{"formula": "Si0.5Ge0.5(100)(2×1) surface with one hydrogen atom bonded to each end of every dimer", "case": "O atom (in O2; bonded to O, and to Si of the surface) of reacted O3 (split into O (on Si) and O2 (on Ge and Si)), coverage 0.82 per nm²", "xc": "PBEsol ΔSCF on r2SCAN+rVV10 geometries", "remark": "not checked against measurements; one random arrangement of the alloy; other products may be lower; less sure, as electrons probably drifted into a level that the hole pulls down", "core-level O 1s binding-energy shift (relative to O bonded to 2 O in gaseous O3) [eV]": -10.17}
{"formula": "amorphous mixed oxide of indium, gallium and zinc in the atomic proportions 10:1:1", "case": "O atom (neighbours In at 2.07 Å (which has 5 O), In at 2.10 Å (6 O), In at 2.13 Å (6 O); 2.88 Å from the defect) at an O vacancy (charge 0; the missing O was bonded to 3 In; nearest metals In at 1.9 Å, In at 2.0 Å, In at 2.3 Å, In at 3.5 Å and In at 3.8 Å)", "xc": "LAK ΔSCF on r2SCAN geometries", "remark": "not checked against measurements; a learned potential made the glass; it may ionize in a larger cell", "core-level O 1s binding-energy shift (relative to its element's mean in the defect-free film) [eV]": -0.61}
{"formula": "amorphous mixed oxide of indium, gallium and zinc in the atomic proportions 1:1:2", "case": "O atom (neighbours Ga at 1.84 Å (which has 4 O), Zn at 2.03 Å (4 O), In at 2.22 Å (5 O), Zn at 2.25 Å (4 O); 3.79 Å from the defect) at an O vacancy holding one H (charge -1; as H on metal; the missing O was bonded to 2 In and 2 Zn; nearest metals Zn at 1.6 Å, In at 1.9 Å, Zn at 2.3 Å, In at 2.8 Å and Zn at 3.5 Å)", "xc": "LAK ΔSCF on r2SCAN geometries", "remark": "not checked against measurements; a learned potential made the glass; metals trap two of the electrons, and in HSE06 such forms are almost never as stable as charge +1; without the cell's charged background, about 0.2 eV higher per unit of positive charge", "core-level O 1s binding-energy shift (relative to its element's mean in the defect-free film) [eV]": 0.39}
{"formula": "amorphous SiO2 on rutile SnO2(101)", "case": "O atom (bonded to 1 Si at 1.63 Å and 1 Sn at 1.94 Å with an angle of 114°; at the interface) in a stack", "xc": "HSE06 ΔSCF", "remark": "atoms' shifts narrowly missed their lab check; one small model of the interface", "core-level O 1s binding-energy shift (relative to the mean line inside the rutile SnO2) [eV]": 0.98}
{"formula": "cuprous oxide (Cu2O)", "sg": "Pn-3m", "case": "chlorine-vacancy pair (Cl(O)–Va(O)), charge -1, atom: O with 4 Cu at 1.82 to 1.90 Å, 4.2 Å from the defect", "xc": "PBEsol ΔSCF on r2SCAN geometries", "remark": "such values missed their lab check", "core-level O 1s binding-energy shift (relative to the perfect crystal) [eV]": -1.00}
{"formula": "amorphous InGaZnO4 (a-InGaZnO4)", "case": "O atom (neighbours Zn at 1.91 Å (which has 4 O), Zn at 2.06 Å (5 O), In at 2.15 Å (5 O), In at 2.35 Å (6 O); 1.79 Å from the defect) at an O vacancy (charge +2; the missing O was bonded to 1 In, 1 Ga and 1 Zn; nearest metals In at 2.1 Å, Ga at 2.3 Å, Zn at 2.4 Å, In at 3.0 Å and In at 3.4 Å)", "xc": "r2SCAN ΔSCF", "remark": "not checked against measurements; a learned potential made the glass; without the cell's charged background, about 0.2 eV higher per unit of positive charge", "core-level O 1s binding-energy shift (relative to its element's mean in the defect-free film) [eV]": 0.35}
{"formula": "amorphous Al2O3/amorphous InGaZnO4 heterostructure", "case": "O atom (bonded to 3 Al at 1.73 to 1.94 Å; 2.5 Å from the defect's centre; 5.1 Å into the amorphous Al2O3 from the interface) at an O vacancy (charge +2; 5.1 Å into the amorphous Al2O3 from the interface) in a stack", "xc": "PBEsol ΔSCF on HSE06 geometries", "remark": "atoms' shifts narrowly missed their lab check; one small model of the interface; includes a wider rearrangement of the stack", "core-level O 1s binding-energy shift (relative to the same atom without the defect) [eV]": 0.92, "initial-state part of the O 1s shift (relative to the same atom without the defect) [eV]": 1.04, "final-state (screening) part of the O 1s shift (relative to the same atom without the defect) [eV]": -0.12}
{"formula": "amorphous HfO2/amorphous InGaZnO4 heterostructure", "case": "O atom (bonded to 3 Hf at 2.06 to 2.24 Å; 1.9 Å into the amorphous HfO2 from the interface) in a stack", "xc": "r2SCAN ΔSCF on HSE06 geometries", "remark": "atoms' shifts narrowly missed their lab check; one small model of the interface; the band offset between the layers probably has the wrong sign", "core-level O 1s binding-energy shift (relative to the mean line inside the amorphous InGaZnO4) [eV]": -0.40}
{"formula": "bare (100)-oriented germanium surface with asymmetric dimers in a primitive (2×2) pattern", "case": "O atom (in CO; bonded to C) of reacted Mo(CO)6 (split into C5MoO5 (on Ge) and CO (on Ge)), coverage 0.78 per nm²", "xc": "r2SCAN ΔSCF on r2SCAN+rVV10 geometries", "remark": "not checked against measurements; other products may be lower; less sure, as electrons probably drifted into a level that the hole pulls down", "core-level O 1s binding-energy shift (relative to O bonded to C in gaseous hexacarbonylmolybdenum) [eV]": -1.45, "final-state (screening) part of the O 1s shift (relative to O bonded to C in gaseous hexacarbonylmolybdenum) [eV]": -2.50}
{"formula": "rutile TiO2", "sg": "P42/mnm", "case": "vacancy of Ti next to interstitial H, charge -3, atom: O with 1 H at 0.98 Å and 2 Ti at 1.97 to 2.01 Å, 1.0 Å from the defect", "xc": "PBEsol ΔSCF on r2SCAN geometries", "remark": "such values missed their lab check", "core-level O 1s binding-energy shift (relative to the perfect crystal) [eV]": 0.99}
{"formula": "a-InGaO (In:Ga = 1:2)", "case": "O atom (neighbours Ga at 1.92 Å (which has 4 O), In at 2.05 Å (5 O), In at 2.14 Å (6 O)), defect-free, quenched sample 2", "xc": "HSE06 ΔSCF on r2SCAN geometries", "remark": "not checked against measurements; a learned potential made the glass", "core-level O 1s binding-energy shift (relative to its element's mean in the defect-free film) [eV]": -0.64}
{"formula": "a-InGaO (In:Ga = 1:1)", "case": "O atom (neighbours Ga at 1.83 Å (which has 4 O), Ga at 1.92 Å (4 O), In at 2.12 Å (5 O); 3.94 Å from the defect) at an O vacancy (charge +2; the missing O was bonded to 1 In and 2 Ga; nearest metals Ga at 1.7 Å, Ga at 1.8 Å, In at 2.1 Å, Ga at 3.0 Å and Ga at 3.2 Å)", "xc": "r2SCAN ΔSCF", "remark": "not checked against measurements; a learned potential made the glass; without the cell's charged background, about 0.2 eV higher per unit of positive charge", "core-level O 1s binding-energy shift (relative to its element's mean in the defect-free film) [eV]": 0.55}